Simulation summary

Calculations on rutile-phase TiO2 containing 2 Ga in place of Ti and 1 vacant O site per 8 formula units (lowest arrangement found, (101) film clamped to the lattice of RuO2, space group P1, the ideal rutile cell's axes) with DFT-LDA (remark: not checked against measurements; for one orientation of the dopants; the film keeps a shear from its dopants' order; undoped rutile TiO2 comes out much too soft; includes local shifts around the defects) yield an ionic polarization from formal charges of 10.9 μC/cm².

Calculations on rutile TiO2 with 1 Ti replaced by W and 2 O by N in a supercell of 16 formula units (lowest arrangement found, stress-free, space group Fmm2, the ideal rutile cell's axes a ≤ b) with DFT-LDA (remark: not checked against measurements; the cell is polar, so this may be a frozen ferroelectric's response; undoped rutile TiO2 comes out much too soft; includes local shifts around the defects) yield an ionic polarization from formal charges of 11.4 μC/cm².

Calculations on a (111) SrZrO3/BaZrO3 perovskite SL (1 and 1 cation planes in turn, stress-free, space group Pmn21, pseudocubic axes a ≤ b ≤ c) with DFT-LDA (remark: not checked against measurements; the cell is polar, so this may be a frozen ferroelectric's response) yield an ionic polarization from formal charges of 3.0 μC/cm².

Calculations on rutile-phase TiO2 containing 2 Sc in place of Ti and 1 vacant O site per 8 formula units (lowest arrangement found, (101) film clamped to the lattice of MoO2, space group P1, the ideal rutile cell's axes) with GGA-PBEsol (remark: not checked against measurements; the film keeps a shear from its dopants' order; undoped rutile TiO2 comes out much too soft; includes local shifts around the defects) yield an ionic polarization from formal charges of 8.2 μC/cm².

Calculations on a (001) SrTiO3/SrZrO3 perovskite SL (2 and 2 cation planes in turn, stress-free, space group Pmc21, pseudocubic axes a ≤ b) with GGA-PBEsol (remark: not checked against measurements; the cell is polar, so this may be a frozen ferroelectric's response; omits the quantum motion that keeps real SrTiO3 non-polar) yield an ionic polarization from formal charges of 13.9 μC/cm².

Calculations on Be-doped rock-salt MgO (4 Be replacing Mg in 16 formula units) (one quasi-random cell, (001) film clamped to the lattice of VN, space group P1, pseudocubic axes a ≤ b) with DFT-LDA (remark: not checked against measurements; the film keeps a shear from its dopants' order; includes local shifts around the defects) yield an ionic polarization from formal charges of 47.4 μC/cm².

Calculations on Sn-substituted Ruddlesden-Popper Sr5Ti4O13 (2 Sn on Ti sites per 2 f.u.) (lowest arrangement found, stress-free, space group Cc, the ideal Ruddlesden-Popper cell's axes a ≤ b) with GGA-PBEsol (remark: not checked against measurements; functionals disagree on whether it's polar; the cell is polar, so this may be a frozen ferroelectric's response; includes local shifts around the defects) yield an ionic polarization from formal charges of 3.3 μC/cm².